Calculated properties

Formula; System; Method; Remark; Result
methyl-functionalized amorphous SiO2 (model of SiOCH) with 2.8 Si-CH3/nm² and 1.4 OH/nm²; reaction O-H* + SiPh(OMe)3 → O-SiPh(OMe)2* + MeOH (SiPh(OMe)3 = trimethoxy(phenyl)silane), at a gas pressure of 10 Pa, in a 1.45 nm² simulation cell; transition-state theory on ωB97M-V//r2SCAN+rVV10; "not checked against measurements; one patch of a glass that a learned potential made; the slab may have a lower form"; "Arrhenius desorption energy E_des of the gaseous product, T = 250 °C 0.34 eV; log10 of the rate coefficient for desorption of the gaseous product in s⁻¹ at 250 °C 12.1"
interstitial C at the asymmetric 35.4° grain boundary (1 -4 1)/(-11 -4 5) (Σ27) in bcc Mo; site ranked 28 of 67 from the most stable by a learned potential, 0.79 solute atoms per nm²; PBEsol + Landauer transport; the same calculation in r2SCAN missed its lab check on pure metals' clean boundaries; "change in specific resistance relative to the clean grain boundary 0.021 fΩ m²; area-specific resistance 0.929 fΩ m²; average reflection probability R for electrons incident from the (1 -4 1) grain 54.3 %; average reflection probability R for electrons incident from the (-11 -4 5) grain 53.6 %; Landauer–Büttiker conductance per unit area 0.5804 ×10¹⁵ S/m²"
single iridium adatom on copper (110) subjected to 3% in-plane biaxial compression; -; RPBE; "not checked against measurements; the adatom is metastable, as it's lower once it enters or rearranges the surface; the adatom is partly embedded, or the surface buckles under it"; "adatom migration barrier for hopping in the most favourable direction 0.259 eV; hopping barrier in the direction with the second-lowest diffusion barrier 2.344 eV; activation energy for adatom exchange with a surface atom 0.031 eV"
head-to-tail 90° domain boundary parallel to (011) in orthorhombic Hf0.75Zr0.25O2 (space group Pca21); a twin that exchanges b and c, by the operation (-a,c,b), cations ordered with one Zr in each 12-atom cell; r2SCAN+rVV10; not checked against measurements; "calculated band gap (of a single domain, on the supercell's k-mesh) 4.7 eV; calculated band gap (with the walls, on the supercell's k-mesh) 4.3 eV; valence band maximum referenced to the monodomain VBM 0.09 eV; conduction band edge relative to a single domain's -0.29 eV; size of the potential step across the wall 0.36 eV"